First-principles data

diamond cubic Si (space group Fd-3m), Au on Si's site, charge 0, spin 1/2, about C1 symmetry, nucleus: Au with 4 Si at 2.38 to 2.44 Å, part of the defect, 2.44 Å from the atom with the most spin / r2SCAN on HSE06 geometries (remark: not the lowest state that a search found; the ground state is unsure) / Voronoi atomic spin population ρ 0.164 electrons
alpha-quartz SiO₂ (space group P3₂21, No. 154), Si self-interstitial (Siᵢ), charge +1, spin 1/2, about C1 symmetry, nucleus: Si with 3 O at 1.59 to 1.62 Å and 1 Si at 2.30 Å, 2.3 Å from the atom with the most spin / PBEsol on HSE06 geometries (remark: the state is in doubt) / Voronoi atomic spin population ρ 0.136 electrons
β-Si₃N₄, As dopant on a Si site (As_Si), charge -2, spin 1/2, about C1 symmetry, nucleus: Si with 4 N at 1.71 to 1.77 Å, 3.11 Å from the atom with the most spin / DD-PBE0 on HSE06 geometries (remark: this charge is never the stable one) / Voronoi atomic spin population ρ 0.004 electrons
β-SiC, N dopant on a C site next to a Si vacancy (N_C–V_Si), 3C polytype, charge 0, spin 3/2, about C3v symmetry, nucleus: Si with 4 C at 1.88 to 1.89 Å, 4.61 Å from the atom with the most spin, mean of 6 alike / DD-PBE0 on HSE06 geometries (remark: a state with opposed spins is lower; not HSE06's ground state) / Voronoi atomic spin population ρ 0.007 electrons
baddeleyite-type HfO₂, Mg dopant on a Hf site next to H in an interstitial position (Mg_Hf–Hᵢ), charge 0, spin 1/2, about C1 symmetry, nucleus: Hf with 7 O at 2.06 to 2.17 Å, 2.06 Å from the atom with the most spin / r2SCAN on HSE06 geometries (remark: this charge is never the stable one) / Voronoi atomic spin population ρ -0.016 electrons
zinc-blende SiGe (space group F4̄3m, No. 216), Si self-interstitial (Siᵢ), an ordered alloy, charge -1, spin 1/2, about C1 symmetry, nucleus: Si with 1 Si at 2.35 Å and 3 Ge at 2.41 Å, 4.34 Å from the atom with the most spin / r2SCAN on HSE06 geometries (remark: the state is in doubt; probably depends on the cell's size) / Voronoi atomic spin population ρ 0.037 electrons